First-principles data

Rh3IrAl4 (P4/mmm) (-2% biaxial strain in the (110) plane) was studied in DFT-r2SCAN, where its density of states within about 0.2 eV of the Fermi level equals 0.266 states/eV per atom, its energy relative to the unstrained cell equals 15.14 meV/atom and its mean in-plane stress, positive in tension equals -9.551 GPa.
Within vdW-DF, alpha-chromium is found to have a density of states within about 0.2 eV of the Fermi level of 0.692 states/eV per atom and a mean Fermi velocity of 5.426 10⁵ m/s.